AgAu3Sn2S4Te2 [P1]
functional: PBEsol
density: 7.024 g/cm³
mean distance to the nearest neighbour: 2.438 Å
lattice constant a: 6.944 Å
lattice constant b: 7.017 Å
lattice constant c: 7.121 Å
mean distance from Ag to its 4 nearest neighbours: 2.629 Å

Ba2La2SiGe3 [No. 8]
functional: r²SCAN
density: 5.525 g/cm³
mean distance to the nearest neighbour: 2.930 Å
lattice constant a: 14.96 Å
lattice constant b: 4.696 Å
lattice constant c: 6.831 Å
β of the conventional cell: 90.27 °